wurtz-stannite copper zinc silicon sulfide, Br_S center (site 1 of 3), substituted fraction x = 1/16 | r2SCAN-L | total spin moment per cell: 1 μ_B | highest spin moment of any atom: 0.286 μ_B
tribarium silicate (space group I4/mcm, tetragonal), Ag_Si center, substituted fraction x = 1/4 | r2SCAN+D3(BJ)-ATM | total spin moment per cell: 1 μ_B | highest spin moment of any atom: 0.241 μ_B
GeSi₂O₆ (space group C2/c, monoclinic), vanadium at the Ge position, substituted fraction x = 1/4 | PBEsol | total spin moment per cell: 1 μ_B | highest spin moment of any atom: 0.762 μ_B
molybdenum tribromide (space group Pmmn, orthorhombic), Se_Br center (site 1 of 4), substituted fraction x = 1/24 | rVV10 | total spin moment per cell: 1 μ_B | highest spin moment of any atom: 1.772 μ_B
cubic perovskite strontium metasilicate, Ce_Sr center, substituted fraction x = 1/8 | PBEsol+SOC (remark: doubtful) | total spin moment per cell: 1.401 μ_B | highest spin moment of any atom: 1.054 μ_B | magnitude of the largest atomic orbital magnetic moment: 0.608 μ_B
YAlGeO₅ (space group Pbam, orthorhombic), In_Ge center, substituted fraction x = 1/4 | PBEsol | total spin moment per cell: 1 μ_B | highest spin moment of any atom: 0.129 μ_B
pyrite-type lead dioxide, Mn_Pb center, substituted fraction x = 1/8 | PBEsol | total spin moment per cell: 2.969 μ_B | highest spin moment of any atom: 2.497 μ_B
zircon-type lutetium orthovanadate (space group I4₁/amd, tetragonal), Ti_Lu center, substituted fraction x = 1/6 | WC | total spin moment per cell: 1 μ_B | highest spin moment of any atom: 0.729 μ_B
herzenbergite (tin monosulfide), Nb_Sn center, substituted fraction x = 1/16 | PBE0 | total spin moment per cell: 3 μ_B | highest spin moment of any atom: 1.809 μ_B
Ba₂NbIrO₆ (space group Fm3̄m, cubic), Bi_Ba center, substituted fraction x = 1/8 | HSE06 (remark: doubtful) | total spin moment per cell: 1 μ_B
Te₄O₉ (space group R3̄, rhombohedral), As_Te center (6-fold site), substituted fraction x = 1/8 | rev-vdW-DF2 (remark: doubtful) | total spin moment per cell: 0.307 μ_B | highest spin moment of any atom: 0.019 μ_B
WMoS₃Se (space group Imm2, orthorhombic), Bi_Mo center (site 1 of 2), substituted fraction x = 1/4 | r2SCAN+rVV10 (remark: doubtful) | total spin moment per cell: 0.242 μ_B | highest spin moment of any atom: 0.128 μ_B
ordered SiS₀.₅Se₁.₅ (space group Cm, monoclinic), I_Se center (site 1 of 3), substituted fraction x = 1/24 | r2SCAN+D4 | total spin moment per cell: 1 μ_B | highest spin moment of any atom: 0.141 μ_B
NaAgV₂O₄F₄ (space group P2/c, monoclinic), Mo_V center, substituted fraction x = 1/8 | r2SCAN | total spin moment per cell: 1 μ_B | highest spin moment of any atom: 0.753 μ_B
NpB6 (space group P4/mmm), neutral B vacancy (site 1 of 2), 28-atom cell | BEEF-vdW (remark: doubtful) | total spin moment per cell: 0.001 μ_B | highest spin moment of any atom: 3.757 μ_B
orthorhombic lanthanum gallate, Cu_Ga center, substituted fraction x = 1/8 | r2SCAN | total spin moment per cell: 2 μ_B | highest spin moment of any atom: 1.013 μ_B